DFT results

Within PBEsol ΔSCF on r2SCAN+rVV10 geometries, an N atom (in C4H12N2Sn; bonded to 2 C and Sn) of reacted Sn(NMe2)4 (split into C4H12N2Sn (on Al and N), C2H6N (on Al and N) and C2H6N (on Al)) on bare AlN(10-10) surface (adsorbate coverage of 0.59 per nm²) (remark: not checked against measurements; other products may be lower) is found to have a N 1s binding energy shift with respect to N bound to 2 C and one Sn in gas-phase TDMASn of -1.31 eV.
An N atom (bonded to 2 C and Ti; one of 2 alike) of intact adsorbed Ti(NMe2)4 on bare GaAs(110) surface (adsorbate coverage of 0.74 per nm²) was studied in PBEsol ΔSCF on r2SCAN+rVV10 geometries (remark: not checked against measurements), where its N 1s binding energy shift relative to N bonded to 2 C and Ti in gas-phase TDMAT equals 0.42 eV.
Within PBEsol ΔSCF on r2SCAN+rVV10 geometries, an N atom (bonded to 2 C and Hf; N-C 1.45 Å, N-Hf 2.00 Å) of intact adsorbed HfCp(NMe2)3 on F-covered Si(100)-p(2×1) with all dimers doubly occupied (one F per dimer Si) (adsorbate coverage of 0.85 per nm²) (remark: not checked against measurements; partly dissociated, with a bond stretched by over 18%; at best metastable, as a reacted form is lower) is found to have a core-level N 1s binding-energy shift relative to N bonded to 2 C and Hf in gaseous HfCp(NMe2)3, a mean over 3 such atoms of 1.05 eV.
An N atom (bonded to 2 C, and to Ti of the surface) of intact adsorbed imidazole on TiO₂(001) (anatase, hydroxylated, terminal OH at 4.7 nm⁻²) (adsorbate coverage of 0.78 per nm²) was studied in PBEsol ΔSCF on r2SCAN+rVV10 geometries (remark: not checked against measurements; the real surface's full reconstruction is left out), where its core-level N 1s binding-energy shift (relative to N bonded to 2 C in gaseous imidazole) equals 0.60 eV.
Within HSE06 ΔSCF, an N atom (bonded to 3 Si at 1.73 to 1.77 Å; 3.2 Å from the defect's centre; 5.2 Å into the amorphous Si3N4 from the other interface) at a Si dangling bond (backed by three N) (charge -1; 5.4 Å into the amorphous Si3N4 from the interface) in a stack of SiO₂/Si₃N₄ stack (structure 2) (remark: atoms' shifts narrowly missed their lab check; one small model of the interface; the defect has rebonded away from its first site) is found to have a N 1s binding energy shift relative to the average inside the defect-free amorphous Si₃N₄ of 0.17 eV.
An N atom (in NH4, which has no bond to the surface; bonded to 4 H; donating 5 H bonds to O) of reacted NH3 (turned into NH4 (with H from the slab, with no bond to the surface)) on α-Al₂O₃(0001) after hydroxylation, with 5.1 OH/nm² in terminal and 5.1 OH/nm² in bridging positions (adsorbate coverage of 0.73 per nm²) was studied in HSE06 ΔSCF on r2SCAN+rVV10 geometries (remark: not checked against measurements; other products may be lower), where its N 1s CLS relative to N coordinated to 3 H in an isolated NH₃ molecule equals 1.63 eV.
An N atom (bonded to 2 C and Si) of intact adsorbed SiH(NMe2)3 on bare monoclinic HfO2(-111) (coverage 0.76 per nm²) was studied in HSE06 ΔSCF on r2SCAN+rVV10 geometries (remark: not checked against measurements), where its EB(N 1s) − EB(N 1s, N bonded to 2 C and Si in gas-phase SiH(NMe2)3) equals -0.37 eV.
An N atom (bonded to 5 Ti at 1.95 to 2.42 Å; 2.9 Å from the defect's centre; 0.3 Å into the electrode from the electrode's outer plane) at O on N's site (0.3 Å into the electrode from the electrode's outer plane) in a stack of TiN(001)/m-HfO₂(010)/TiN(001) stack with 7.5 extra O atoms per nm² was studied in PBEsol ΔSCF on r2SCAN geometries (remark: atoms' shifts narrowly missed their lab check; one small model of the interface), where its ΔBE (N 1s, same atom, with defect minus without) equals 0.22 eV, its N 1s initial-state shift referenced to the same atom without the defect equals 0.22 eV and its final-state component of the N 1s CLS vs. the same atom in the defect-free cell equals 0.00 eV.
An N atom (bonded to 2 Si at 1.63 to 1.65 Å with an angle of 133°; 2.9 Å from the defect's centre; 0.3 Å into the amorphous Si3N4 from the interface) at interstitial H (charge +1; 2.2 Å into the Si from the interface) in a stack of Si₃N₄ film on the Si(001) substrate was studied in HSE06 ΔSCF (remark: atoms' shifts narrowly missed their lab check; one small model of the interface), where its N 1s binding energy shift relative to the average inside the defect-free amorphous Si₃N₄ equals -1.47 eV.
An N atom (in C2H6N; bonded to 2 C, and to Ge of the surface) of the adsorbed product of the step Ti(NMe2)4 → Ti(NMe2)3* + NMe2* on clean (100) surface of germanium with p(2×2) ordering of buckled dimers (adsorbate coverage of 0.78 per nm²) was studied in PBEsol ΔSCF on r2SCAN+rVV10 geometries (remark: not checked against measurements; the product may have lower forms), where its N 1s binding energy shift relative to N bonded to 2 C and Ti in gas-phase TDMAT equals -0.30 eV.
An N atom (bonded to 2 C and Si, and to Ta of the surface) of intact adsorbed SiMe3(NMe2) on pristine Ta(110) (adsorbate coverage of 0.81 per nm²) was studied in PBEsol ΔSCF on r2SCAN+rVV10 geometries (remark: not checked against measurements), where its core-level N 1s binding-energy shift (relative to N bonded to 2 C and Si in gaseous SiMe3(NMe2), after adding the adsorbate-free surface's work function) equals 0.79 eV.
Within PBEsol ΔSCF on r2SCAN geometries, the (Sc_Hf–N_O) defect complex in ZrHfO₄ (Pc) (polar orthorhombic phase, Hf and Zr in alternate (001) planes, charge 0, on the O site with 2 Hf at 2.04 to 2.13 Å and 1 Zr at 2.17 Å, atom: N with 1 O at 1.52 Å, 1 Hf at 2.13 Å, 1 Sc at 2.21 Å and 2 Zr at 2.25 to 2.84 Å, part of the defect) (remark: such values missed their lab check) is found to have a N 1s XPS chemical shift vs. N on the O site (q = -1) of 2.21 eV.
An N atom (in C4H12NSi; bonded to 2 C and Si, and to In of the surface) of the adsorbed product of the step O-H* + SiH2(NEt2)2 → O-SiH2(NEt2)* + HNEt2 on hydroxylated bixbyite In2O3(111), with 3.4 bridging OH per nm² (coverage 0.56 per nm²) was studied in HSE06 ΔSCF on r2SCAN+rVV10 geometries (remark: not checked against measurements; the product may have lower forms), where its N 1s chemical shift of binding energy relative to N bonded to 2 C and Si in free-molecule SiH2(NEt2)2 equals -0.43 eV.
Within HSE06 ΔSCF on r2SCAN+rVV10 geometries, an N atom (in C4H11N2Sb; bonded to 2 C and Sb; accepting an H bond from O) of the adsorbed product of the step O-Sb(NMe2)2* + H → O-Sb(NMe2)(NMeCH2)* + H2 (earlier: Sb(NMe2)3 binds at O-H and loses NMe2 as HNMe2) on α-cristobalite SiO2(101) with 4.9 single silanols per nm² (coverage 0.61 per nm²) (remark: not checked against measurements; the product may have lower forms; less sure, as electrons probably drifted into a level that the hole pulls down) is found to have a core-level N 1s binding-energy shift (relative to N bonded to 2 C and Sb in gaseous Sb(NMe2)3) of 0.78 eV.
Within RPBE ΔSCF on r2SCAN+rVV10 geometries, an N atom (bonded to C and W) of intact adsorbed W(NtBu)2(NMe2)2 on bare Cu(111) (coverage 0.67 per nm²) (remark: not checked against measurements; a charge-transfer final state, so the main line may lie higher) is found to have a core-level N 1s binding-energy shift (relative to N bonded to C and W in gaseous W(NtBu)2(NMe2)2, after adding the adsorbate-free surface's work function) of -0.05 eV.
Within RPBE ΔSCF on r2SCAN+rVV10 geometries, an N atom (bonded to 3 F, and to Co of the surface) of intact adsorbed NF3 on pristine Co(0001) (adsorbate coverage of 1.19 per nm²) (remark: not checked against measurements; at best metastable, as a reacted form is lower) is found to have a XPS chemical shift of N 1s vs. N bonded to 3 F in NF₃(g) (adsorbate-free surface work function added) of -4.64 eV.
An N atom (bonded to 2 H at 1.01 Å and 1 Si at 1.70 Å; bonded to the added H; 1.6 Å into the amorphous Si3N4 from the interface at the N face (000-1) of GaN) at interstitial H (charge +1; 1.9 Å into the amorphous Si3N4 from the interface at the N face (000-1) of GaN) in a stack of Si₃N₄/GaN (polar faces) was studied in PBEsol ΔSCF on HSE06 geometries (remark: atoms' shifts narrowly missed their lab check; one small model of the interface; includes this model's interface dipole), where its shift in the nitrogen 1s core-electron binding energy from its mean inside the pristine GaN equals 0.96 eV, its initial-state contribution to the N 1s core-level shift relative to the mean line position inside defect-free GaN equals -0.39 eV and its core-hole screening term in the nitrogen 1s photoemission shift from the mean line inside the GaN before the defect is introduced equals 1.35 eV.
An N atom (in C6H18N3Zr; bonded to 2 C and Zr) of the adsorbed product of the step Zr(NMe2)4 → Zr(NMe2)3* + NMe2* on clean (10-10) surface of wurtzite ZnO (adsorbate coverage of 0.75 per nm²) was studied in HSE06 ΔSCF on r2SCAN+rVV10 geometries (remark: not checked against measurements; the product may have lower forms), where its N 1s core-level shift relative to N bonded to 2 C and Zr in gas-phase Zr(NMe2)4 equals 0.42 eV.
An N atom (bonded to 3 C, and to Zn of the surface) of intact adsorbed (3-dimethylaminopropyl)dimethylindium on a-InGaZnO₄ with OH coverage of 6.9 nm⁻² (adsorbate coverage of 0.86 per nm²) was studied in r2SCAN ΔSCF on r2SCAN+rVV10 geometries (remark: not checked against measurements; one small patch, and a learned potential made the glass; the surface is metastable, as it has a lower form; partly dissociated, with a bond stretched by over 18%; a bond of the surface opens), where its core-level N 1s binding-energy shift (relative to N bonded to 3 C and In in gaseous InMe2(dmp)) equals -0.64 eV, its initial-state part of the N 1s shift (relative to N bonded to 3 C and In in gaseous InMe2(dmp)) equals 0.41 eV and its final-state (screening) part of the N 1s shift (relative to N bonded to 3 C and In in gaseous InMe2(dmp)) equals -1.05 eV.
Within RPBE ΔSCF on r2SCAN+rVV10 geometries, an N atom (in C8H24N4Ta; bonded to 2 C and Ta, and to Ti of the surface; one of 2 alike) of reacted Ta(NMe2)5 (split into C8H24N4Ta (on Si and Ti) and C2H6N (on Ti)) on clean C54-TiSi₂(001) slab (adsorbate coverage of 0.64 per nm²) (remark: not checked against measurements; the thin slab distorts; the surface is metastable, as it has a lower form; other products may be lower) is found to have a core-level N 1s binding-energy shift (relative to N bonded to 2 C and Ta in gaseous Ta(NMe2)5, a mean over 5 such atoms, after adding the adsorbate-free surface's work function) of -0.91 eV.
An N atom (bonded to 1 O at 1.48 Å and 3 Ga at 1.95 to 1.99 Å; 0.0 Å from the defect's centre; 0.9 Å into the GaN from the interface at the N face (000-1) of GaN) at an N dangling bond (backed by three Ga) (charge +1; 0.9 Å into the GaN from the interface at the N face (000-1) of GaN) in a stack of HfO₂ on (0001)-oriented GaN was studied in PBEsol ΔSCF on HSE06 geometries (remark: atoms' shifts narrowly missed their lab check; one small model of the interface; the defect has rebonded away from its first site), where its shift in the nitrogen 1s core-electron binding energy from its mean inside the pristine GaN equals 1.62 eV, its initial-state contribution to the N 1s core-level shift relative to the mean line position inside defect-free GaN equals 1.55 eV and its core-hole screening term in the nitrogen 1s photoemission shift from the mean line inside the GaN before the defect is introduced equals 0.07 eV.
Within PBEsol ΔSCF on r2SCAN+rVV10 geometries, an N atom (bonded to C and W) of intact adsorbed W(NtBu)2(NMe2)2 on clean NiSi(010) surface (indexed in Pnma with b as the shortest axis) (adsorbate coverage of 0.44 per nm²) (remark: not checked against measurements; the thin slab distorts; the surface is metastable, as it has a lower form; partly dissociated, with a bond stretched by over 18%) is found to have a core-level N 1s binding-energy shift (relative to N bonded to C and W in gaseous W(NtBu)2(NMe2)2, after adding the adsorbate-free surface's work function) of 0.03 eV.
An N atom (bonded to 3 Si) of intact adsorbed trisilylamine on clean β-Si₃N₄(0001) slab (adsorbate coverage of 0.67 per nm²) was studied in HSE06 ΔSCF on r2SCAN+rVV10 geometries (remark: not checked against measurements; the surface is metastable, as it has a lower form; at best metastable, as a reacted form is lower), where its N 1s CLS relative to N coordinated to 3 Si in an isolated SiH₃(NSi₂H₆) molecule equals 0.65 eV.
Within PBEsol ΔSCF on HSE06 geometries, an N atom (bonded to 4 Ga at 1.86 to 1.95 Å; 1.9 Å from the defect's centre; 1.6 Å into the GaN from the interface at the Ga face (0001) of GaN) at a Ga dangling bond (backed by three N) (charge +1; 1.1 Å into the GaN from the interface at the Ga face (0001) of GaN) in a stack of SiO₂/GaN (polar faces) (remark: atoms' shifts narrowly missed their lab check; one small model of the interface) is found to have a shift in the nitrogen 1s core-electron binding energy from its mean inside the pristine GaN of 0.47 eV, an initial-state contribution to the N 1s core-level shift relative to the mean line position inside defect-free GaN of 0.33 eV and a core-hole screening term in the nitrogen 1s photoemission shift from the mean line inside the GaN before the defect is introduced of 0.14 eV.